DFT results

MACE-MPA-0 (machine-learned potential) run on Y2GeSiO7 (Pm) finished: bulk modulus K = 101 GPa
PET-MAD-S 1.6+D3(BJ) (machine-learned potential) run on CdPtCl₆ (R-3m, #166) finished: elastic stiffness c11 = 12.28 GPa, elastic stiffness c12 = 4.77 GPa, elastic stiffness c13 = 8.50 GPa, elastic stiffness c33 = 59.59 GPa, elastic stiffness c44 = 4.64 GPa
B3PW91 run on CdHgSe₂ (R3m, #160) finished: calculated direct band gap = 0.521 eV
DFT-LDA run on Zn₃As₂ (Pn-3m, #224) finished: density of electronic states g(E) within roughly 0.2 eV on either side of the Fermi level = 0.223 states/eV per atom
DFT (PBEsol) run on Li₄Mg (C2/m, #12), biaxially strained by -3% in the (001) plane finished: longest Li bond length in the first coordination shell = 3.677 Å, strain along the (001) plane normal = 2.450 %
r2SCAN meta-GGA run on CoZnTe₂ (P-4m2, #115) finished: calculated band gap = 0.86 eV
DFT (PBEsol) run on gamma-Ca₂SiO₄ finished: electron effective mass m* = 0.54 m0
DFT (PBEsol) run on CdVO3 (Cmcm), started as Cmcm finished: formation enthalpy = -1.89 eV/atom
DFT-LDA run on Hf₂IrAgSn₂ (R3m, #160) finished: bulk modulus K = 142 GPa
rigid-ion Morse (force field) run on Mg3ZnO4 (R-3m), -2.25% biaxial strain in the (10-10) plane finished: volume per atom = 9.1 A^3/atom
PBE+U run on Na₂NiInF₇ (Imma, #74) finished: largest local magnetic moment (spin contribution) = 1.830 μ_B
PBE+U run on SrVOF₄ (Fdd2, #43) finished: volume per atom = 13.9 A^3/atom
PET-MAD-S 1.6 (machine-learned potential) run on In₂Al₃NP₄ (R3m, #160) finished: formation enthalpy = -0.47 eV/atom
MACE-MPA-0 (machine-learned potential) run on YSc₂Al₂N₅ (R3m, #160) finished: softest optical mode frequency at q = 0 (negative if unstable) = 106.3 1/cm
DFT-LDA run on Pt₃PdSi₂ (Amm2, #38), biaxially strained by +2% in the (010) plane finished: density of electronic states g(E) within roughly 0.4 eV on either side of the Fermi level = 0.191 states/eV per atom
r2SCAN+D3(BJ) run on Mo₄Se₃S₅ (Cm, #8), biaxially strained by -2.4% in the (100) plane finished: hole effective mass mh* harmonically averaged over directions = 0.966 m0, energy difference ΔE with respect to the unstrained lattice = 19.38 meV/atom, average of the two in-plane principal stresses (tension taken as positive) = -6.911 GPa
DFT (PBE) run on Zr₂GeSiO₈ (Cmm2, #35) (remark: without LO-TO splitting) finished: highest Γ-point phonon frequency = 800 1/cm
DFT (PBEsol) run on Si₄CSn₃ (Pm, #6), [100] axis strained uniaxially by +1.6% finished: density of electronic states g(E) within roughly 0.2 eV on either side of the Fermi level = 0.215 states/eV per atom, energy difference ΔE with respect to the unstrained lattice = 1.105 meV/atom, tension-positive uniaxial stress = 1.040 GPa
PET-OMat-S (machine-learned potential) run on Sc₃In₂N₅ (I4/mmm, #139) finished: G_VRH = 115.5 GPa, E_Hill = 285.6 GPa, elastic stiffness c11 = 362.8 GPa, elastic stiffness c12 = 64.42 GPa, elastic stiffness c13 = 121.5 GPa, elastic stiffness c33 = 281.8 GPa
DFT (PBE) run on CuSn₄ (Ccce, #68), biaxially strained by +1% in the (001) plane (remark: doubtful) finished: density of electronic states g(E) within roughly 0.2 eV on either side of the Fermi level = 0.434 states/eV per atom
DFT-LDA run on Sc₄In₃GaN₈ (Pm, #6) (remark: doubtful: it includes the strain energy of another functional's geometry) finished: formation enthalpy = -1.20 eV/atom
DFT (PBEsol) run on As₂Se₃, nanosheet, -1.2% uniaxial strain along the shortest lattice vector finished: energy difference ΔE with respect to the unstrained lattice = 1.104 meV/atom, uniaxial membrane stress (negative in compression) = -0.797 N/m
PBE+D3 run on Al₂SeS, nanosheet finished: electron affinity χ = 3.94 eV
DFT (PBEsol) run on SiSn (P6₃/mmc, #194) finished: density of electronic states g(E) within roughly 0.2 eV on either side of the Fermi level = 0.498 states/eV per atom, Fermi velocity averaged over the Fermi surface = 9.883 10⁵ m/s, relative energy vs. the P-3m1 polymorph = 100.9 meV/atom